{"formula": "Zn₄S₂SeTe", "sg": "Pm", "case": "biaxial ε∥ = -2.4%, (001) plane", "xc": "DFT-r2SCAN", "volume per atom [Å³ per atom]": 21.9}
{"formula": "double perovskite AgCs₂AsCl₆", "case": "same cell size and shape as Cs₂AgSbCl₆", "xc": "G0W0+BSE", "index of refraction at 589 nm (excitons included)": 2.264}